First-principles data

formula; space group; theory; binding energy of a hydrogen-like donor [meV]; orbital radius of a hydrogen-like donor [Å]; static permittivity that screens a point charge
Cd8BeTe9; C222; r2SCAN+rVV10; 3.3; 111.0; 19.6
As₃In₃Mg₂Te₂; Imm2, #44; r2SCAN+rVV10; 9.8; 65.1; 11.3
Ca₃GeSSe₃; Pmn2₁, #31; r2SCAN+rVV10; 13.5; 18.4; 27.3
CaMgTeSe; R3m; r2SCAN+rVV10; 36.0; 13.9; 14.4